4H-carborundum (space group P63mc, No. 186), defect pair of interstitial C and the N interstitial (C(i)–N(i)), global-minimum configuration found for each charge state by DFT-HSE06 (remark: not checked against measurements) -> Ω_rel for q = -1 with EF at the valence-band maximum 19.4 Å3, ΔV_rel (q = -1, EF = EC) 19.0 Å3, gradient of formation energy against tensile biaxial strain, (001) plane, charge -1, p-type limit (EF at VBM) -540 meV/%, minimum ∂E_form/∂ε over orientations, uniaxial tension along [100] with lateral relaxation, charge state -1, Fermi level at Ev -412 meV/%, max. dE_f/dε over orientations (uniaxial stress ∥ [100], tensile ε > 0, q = -1, EF = E_VBM) -86 meV/%